Simulation summary

H-decorated O vacancy close to the interface of HfO2 on Ge(001), 0.4 Å into the amorphous HfO2 from interface 1, the upper (001) face of Ge against HfO2 / HSE06 (remark: one site in one model) / total spin magnetisation in charge state +2 1 μB / d(H–Ge), shortest bond of the H atom, q = +2 1.565 angstrom / IAO-based partial atomic charge on H at total charge +2 -0.12 e / largest Hirshfeld atomic magnetic moment, on Ge, in charge state +2 0.37 μB
amorphous In-Ga oxide (In:Ga = 2:1), O atom (bonded to 3 In and 1 Ga; 2.69 Å from the defect) at an O vacancy holding one H (charge -1; as H on metal; the missing O was bonded to 2 In and 1 Ga; nearest metals Ga at 1.8 Å, In at 2.0 Å, In at 2.4 Å, In at 3.4 Å and In at 3.5 Å) / HSE06 on r2SCAN geometries (remark: such values missed their lab check; a learned potential made the glass; it may ionize in a larger cell; metals trap two of the electrons, and in HSE06 such forms are almost never as stable as charge +1; includes a lasting rearrangement of the glass) / C_Q (e²qQ/h) of ¹⁷O 2.32 MHz
(10-10) face of GaN with all outermost Ga singly NH2-terminated and all outermost N singly H-terminated, reaction N-H* + GaCl3 → N-GaCl2* + HCl (first ligand exchange), 0.99 nm² cell / transition-state theory on HSE06-D3(BJ)//r2SCAN+rVV10 (remark: r2SCAN+rVV10 missed its lab check on barriers; the products lie above the transition state) / log10 surface reaction rate constant (s⁻¹, from the adsorbed state, 100 °C) 2.2 / log10 surface reaction rate constant (s⁻¹, from the adsorbed state, 200 °C) 4.3 / log10 surface reaction rate constant (s⁻¹, from the adsorbed state, 300 °C) 5.7 / log10 surface reaction rate constant (s⁻¹, from the adsorbed state, 400 °C) 6.6
reaction (CH3)2NNH2* → N(CH3)2* + NH2* on Rh(111) precovered with 2.5 Me-amd per nm², 1.57 nm² cell, Me-amd: N,N'-dimethylacetamidinate / RPBE//rev-vdW-DF2 (remark: the reactant is unbound in this method, so this means little) / intrinsic activation energy of the surface step, from the adsorbed reactant 0.44 eV
a-In-Sn-O (In:Sn = 5:1) containing an H_i defect, charge -1, with H bonded to Sn at 1.82 Å, In at 1.86 Å, and 2.27 Å from the nearest O / r2SCAN (remark: a learned potential made the glass; this method's wavenumbers just missed their lab check) / highest hydrogen mode frequency, harmonic 1802 cm-1 / net charge on H by Bader partitioning -0.44 e
HCO adsorbed on Mo(110) precovered with 6.2 I per nm², 1.12 nm² cell / rev-vdW-DF2 / smallest bond length between C of the adsorbate and Mo of the surface 2.12 angstrom / smallest bond length between O of the adsorbate and Mo of the surface 2.14 angstrom / internal C-H bond length of the adsorbate 1.10 angstrom / internal C-O bond length of the adsorbate 1.41 angstrom
hydroxylated α-Al2O3(0001) termination with 15.3 μ-OH/nm², Ir atom (in a molecule with no bond to the surface; bonded to 6 O) of intact adsorbed Ir(acac)3, coverage 0.73 per nm² / r2SCAN+rVV10 / distance from Ir to its nearest bonded O neighbour 2.00 angstrom / longest Ir–O bond 2.01 angstrom / vertical offset Δz from the highest non-H atom of the pre-adsorption surface 4.9 angstrom
α-cristobalite SiO2(101) with 4.9 single silanols per nm², band of the O-H stretch of OH bonded to B (one mode per cell) at the reacting site before the step B-O-H* + HfCl4 → B-O-HfCl3* + HCl (earlier: BCl3 binds at O-H and loses Cl as HCl, then H2O replaces the grafted group's Cl with OH, releasing HCl (twice)), 1.6 nm² cell / rev-vdW-DF2 (remark: not checked against measurements) / infrared intensity per cell for polarization perpendicular to the surface 39 km/mol
AlMo3 in Pm-3n, Sb impurity, rich limits set by the pure elements or spontaneous vacancies, ignoring other compounds / optB86b-vdW on r2SCAN geometries (remark: the same calculation in r2SCAN missed its lab check; this route is in doubt) / activation energy for Mo-vacancy-mediated diffusion at equilibrium under Mo-rich conditions, referenced to the most stable site 7.33 eV / equilibrium activation energy for diffusion by the Mo vacancy mechanism, relative to its most stable site (Al-rich limit) 5.81 eV
the aqueous oxidation of the Si-H bond of Si(OSiH3)(SiH3)2-H (a cluster model of silicon's native oxide) by H2O2 with NH3, 3 further explicit waters, etchant at 1 mol/L, its parts already together, multistep oxidation / r2SCAN-D4/SMD//B3LYP-D4 (remark: this method missed its lab check) / Gibbs free energy barrier at 25 °C (largest rise from the reactants or any preceding minimum) 32.1 kJ mol⁻¹ / log10 k (Eyring, per bond, k in s⁻¹, 25 °C, 1 M preassociated etchant) 7.2
β-gallium(III) oxide, substitutional Mg impurity at the Ga site next to a substitutional Mg impurity at the Ga site, charge 0, spin 1, on the Ga site with 4 O at a mean 1.84 Å and the Ga site with 6 O at a mean 2.00 Å, about C1 symmetry, nucleus: O with 3 Ga at 1.87 to 2.02 Å, 3.96 Å from the atom with the most spin / HSE06 / ¹⁷O principal hyperfine coupling constant (smallest in magnitude) -6.23 MHz / ¹⁷O A-tensor eigenvalue of intermediate magnitude -6.35 MHz / largest-magnitude principal value of the ¹⁷O hyperfine tensor -69.2 MHz / core contribution to the ¹⁷O Fermi contact term 17.9 MHz
Ge(100)-(2×1), with one H on each dimer atom, etch step (*Ge)2Ge(OH)2 + H2O(g) + NH3(g) → (*Ge)Ge(OH)3 + *GeH + NH3(g) (H2O breaking the Ge-Ge back bond, with NH3 as the proton's relay; once the site has reacted with 1 H2O), 1.28 nm² cell / r2SCAN+rVV10 (remark: the saddle covers only a later part of the step) / Ge-O distance at the transition state (a bond that the reaction forms) 1.78 Å / N-H distance at the transition state (a bond that the reaction forms) 1.01 Å / Ge-H distance at the transition state (a bond that the reaction forms) 1.72 Å / scissile O–H bond length in the transition structure 2.65 angstrom / scissile N–H bond length in the transition structure 1.54 angstrom / scissile Ge–Ge bond length in the transition-state geometry 3.87 angstrom